{"formula": "zinc-blende GaAs", "case": "B atom occupying an As lattice site (B_{As}), defect charge of -2", "xc": "DFT-r2SCAN", "d(B–Ga) for the 4 closest Ga atoms [angstrom]": 2.08, "longitudinal force constant ΦL(B–Ga) for the 4 Ga atoms nearest to B [eV/Å²]": 7.8}